formula & case & method & remark & Te 3d XPS chemical shift relative to the defect-free host [eV] & Te 3d BE shift due to initial-state effects, relative to the perfect lattice [eV] & final-state relaxation contribution to the Te 3d BE shift from the perfect-lattice value [eV] \\
\hline
cadmium(II) telluride (CdTe) & Hg_Cd center, charge 0, atom: Te with 3 Cd at 2.84 Å and 1 Hg at 2.85 Å, 2.8 Å from the defect & r2SCAN ΔSCF & such values missed their lab check, which had only other elements & 0.00 & 0.09 & -0.09 \\